When rhombohedral InAlSe3 (space group R3m, no. 160) is calculated with rev-vdW-DF2, the hole effective mass (harmonic mean over directions) is 0.724 m_e.
We ran GGA-PBEsol on monoclinic Cu2As2SeS (space group P2_1/c, no. 14) (2 + 2 superlattice) and found that its average volume per atom is 20.0 Å^3/atom.
We ran r²SCAN+rVV10 on hexagonal TiNb (space group P-6m2, no. 187) (3 + 3 superlattice) and found that its N(E) within ~0.4 eV of E_F is 1.301 states/eV per atom.
We ran GGA-PBEsol on VCrN (space group P31m) (1 + 1 superlattice) and found that its compression modulus is 300 GPa.
When V2SnSb (space group Pmmm) (1 + 1 superlattice) is calculated with LDA, the calculated E_gap is 0.00 eV.
We ran r²SCAN on orthorhombic TaNbPd2 (space group Pmma, no. 51) (1 + 1 superlattice) and found that its enthalpy of formation is -0.34 eV per atom.
We ran HSE06 on CaLaGa4 (space group F-43m) and found that its calculated E_gap is 0.00 eV.
When trigonal TaSeS (space group P3m1, no. 156) (3 + 3 superlattice) is calculated with MS-B86bl, the calculated E_gap is 0.00 eV. When TaSeS (1T, P-3m1) is measured, the band gap is 0 eV (a metal, no gap).